{"formula": "FePd2", "sg": "P-3m1", "xc": "DFT (r2SCAN)", "interband ε2 (3 eV)": 15, "interband ε2 (5 eV)": 5.0}
{"formula": "monoclinic Ca₆As₂PBr₃", "sg": "C2/m", "xc": "r²SCAN+rVV10", "mean electron mass [electron masses]": 0.47}